Computed values

| Formula | Symmetry | Case | Functional | Result | experimental value |
|---|---|---|---|---|---|
| Pd2TaMg | Cmmm | - | TM | density of states within about 0.2 eV of the Fermi energy 0.658 states/eV per atom | - |
| GaScAl2N4 | I-4m2 | - | M11 | computed band gap E_g 8.05 eV | - |
| In2Ge2O7 | P43212 | on the lattice of Y2Ge2O7 | DFT (r2SCAN) | average nearest-neighbor distance 1.858 Å; mean bond length between the In site and its 7 nearest neighbours 2.323 Å | - |
| VNa3Te4 | R3m | - | DFT (r2SCAN) | computed direct band gap 0.344 eV | - |
| TaI5 | P-1 | at 6 GPa | rev-vdW-DF2 | cell volume per atom 31.0 Å³ per atom | - |
| KHSO3 | P-1 | - | TM | electron effective mass m* 1.43 m_e | - |
| C22H10Cl4N2 | P-1 | at 4 GPa | DD-RSH-CAM | computed direct band gap 2.705 eV | - |
| Al12MoNb2 | Cm | +0.5% uniaxial strain along [010] | DFT (r2SCAN) | longest Mo bond length in the first coordination shell 2.837 Å; mean ε_trans -0.112 % | - |
| CoFe3S6 | R-3 | - | DFT-LDA | density of states within about 0.2 eV of the Fermi energy 1.041 states/eV per atom; spin polarization near the Fermi level -30.10 %; highest spin moment of any atom 0.568 μ_B | - |
| MoV2Se6 | P-1 | C2/m order | HSE06+D3(BJ) | computed band gap E_g 0.00 eV | - |
| KNa2YCl6 | R3 | +3% biaxial strain in the (0001) plane | mBJ | computed band gap E_g 6.47 eV | - |
| Ga5CoU | P4/mmm | +1.5% biaxial strain in the (001) plane, other dimensions held | DFT-LDA | computed band gap E_g 0.00 eV | unstrained Ga5CoU (P4/mmm): band gap = 0 eV (a metal, no gap) |